First-principles data

compound	space group	system	theory	calculated VBM–CBM gap [eV]	experiment
(010)-oriented Zr2HfN surface	No. 71	d_slab = 4.4 Å	DFT (LDA)	0.00	-
FeCoPt2	I4/mmm	(100) surface, 7.5 Å film	DFT (PBEsol)	0.00	-
(110)-oriented Ba4GeBr4 surface	No. 12	d_slab = 13.5 Å	HISS+SOC	1.02	-
ε-TaN	No. 189	-	WC	0.00	band gap 0 eV (ε, hexagonal, a metal, no gap)